{"compound": "Na single adatom on anatase TiO2 (101), no adsorbates", "method": "transition-state theory on rev-vdW-DF2 with r²SCAN+rVV10's prefactor", "remark": "the same calculation in r2SCAN+rVV10 missed its lab check on barriers", "rate constant k_hop(25 °C) per path, second easiest direction [s⁻¹]": 0.0018, "rate constant k_hop(100 °C) per path, second easiest direction [s⁻¹]": 2.5, "rate constant k_hop(250 °C) per path, second easiest direction [s⁻¹]": 9700, "rate constant k_hop(400 °C) per path, second easiest direction [s⁻¹]": 940000}
{"compound": "isolated Nb adatom on the clean (010) surface of NiSi (space group Pnma, shortest axis b)", "method": "transition-state theory on RPBE with r²SCAN+rVV10's prefactor", "remark": "the same calculation in r2SCAN+rVV10 missed its lab check on barriers; probably depends on the cell's size; the thin slab distorts; the surface is metastable, as it has a lower form", "rate constant k_hop(25 °C) per path, second easiest direction [s⁻¹]": 2.2e-33, "rate constant k_hop(100 °C) per path, second easiest direction [s⁻¹]": 3.2e-24, "rate constant k_hop(250 °C) per path, second easiest direction [s⁻¹]": 9.1e-14, "rate constant k_hop(400 °C) per path, second easiest direction [s⁻¹]": 5.7e-08}
{"compound": "one adsorbed Zn atom on an W(211) substrate", "method": "transition-state theory on RPBE with PBEsol's prefactor", "remark": "the same calculation in r2SCAN+rVV10 missed its lab check on barriers", "rate constant k_hop(25 °C) per path, second easiest direction [s⁻¹]": 9.0, "rate constant k_hop(100 °C) per path, second easiest direction [s⁻¹]": 2000, "rate constant k_hop(250 °C) per path, second easiest direction [s⁻¹]": 960000, "rate constant k_hop(400 °C) per path, second easiest direction [s⁻¹]": 2.9e+07}